{"formula": "ordered Mg0.25Cd0.75S0.25Te0.75", "sg": "P3m1, #156", "xc": "r2SCAN", "formation energy [eV atom⁻¹]": -0.8}
{"formula": "CaLaZn", "sg": "I4mm, #107", "case": "(100) surface plane, 7.2 Å thick film", "xc": "PBEsol", "theoretical bandgap [eV]": 0.0}
{"formula": "RuNiCuAl2", "sg": "I4mm", "xc": "PET-OMat-S (machine-learned potential)", "formation energy [eV atom⁻¹]": -0.5}
{"formula": "CaIr4Si2", "sg": "P42/mnm", "xc": "r2SCAN", "atomic volume [Å³/atom]": 16}
{"formula": "Gd4Nb4PO15", "sg": "P1", "xc": "HISS", "theoretical highest occupied to lowest unoccupied eigenvalue gap [eV]": 1.923, "maximum local spin moment [μB]": 6.949}
{"formula": "TaNi", "sg": "P63/mmc, #194", "case": "point defect Pd_Ni, on 1 of 18 sublattice sites", "xc": "LDA", "remark": "doubtful: it includes the strain energy of another functional's geometry", "substitution energy [eV]": 0.2}
{"formula": "Cu2CdSiS2Se2", "sg": "Fmm2, #42", "case": "point defect Cl_Se, on 1 of 8 sublattice sites", "xc": "r2SCAN", "unit cell dimension a [Å]": 8.120, "b [Å]": 7.924, "lattice parameter c [Å]": 10.47, "average distance from the impurity site to the 4 nearest atoms [Å]": 2.888, "lattice volume change on a per-atom basis [%]": 1.862}
{"formula": "ordered TlTe0.5S1.5", "sg": "Pnma, #62", "case": "point defect Zn_Tl, on 1 of 8 sublattice sites", "xc": "TASK", "remark": "doubtful", "total spin magnetic moment of the cell [μB]": 0.340, "maximum local spin moment [μB]": 0.127}